Simulation summary

With DFT (PBEsol), we obtain for Cd₂SeTe (I4̄2d) a hole effective mass mh* harmonically averaged over directions of 0.146 m₀, a Hill shear modulus of 14.68 GPa, an E_VRH of 39.85 GPa, an elastic tensor component C11 of 58.18 GPa, an elastic tensor component C12 of 40.76 GPa and an elastic tensor component C13 of 40.99 GPa.
Calculations on KCaBrI₂ (P2₁/m) with r2SCAN meta-GGA yield a hole effective mass mh* harmonically averaged over directions of 1.532 m₀.
Calculations on BaPb₂Nb₂O₈ (R3m) with DFT (PBEsol) yield a hole effective mass mh* harmonically averaged over directions of 1.095 m₀.
With r2SCAN meta-GGA, we obtain for Cd₂Zn₃SeSTe₃ (Cm) a hole effective mass mh* harmonically averaged over directions of 0.292 m₀ and a formation energy referenced to the R3m phases of Cd₂Zn₃S₂Te₃ and Cd₂Zn₃Se₂Te₃ of -0.231 meV per atom.
Calculations on Fr₅HF₄ (I4/m) with HSE12+SOC (remark: doubtful) yield a hole effective mass mh* harmonically averaged over directions of 1.370 m₀.
With DFT-LDA, we obtain for Rb₂HgGeSe₄ (I4̄) a hole effective mass mh* harmonically averaged over directions of 0.655 m₀.
Calculations on Sc2AlNbO7 (Cm) with vdW-DF3-opt1 (remark: doubtful) yield a hole effective mass mh* harmonically averaged over directions of 3.304 m₀.
With GFN1-xTB (tight binding), we obtain for Ge₅C₃ (I4̄2m) a hole effective mass mh* harmonically averaged over directions of 0.262 m₀, a Hill shear modulus of 72.76 GPa, an E_VRH of 182.2 GPa, an elastic tensor component C11 of 197.6 GPa, an elastic tensor component C12 of 84.37 GPa and an elastic tensor component C13 of 85.36 GPa.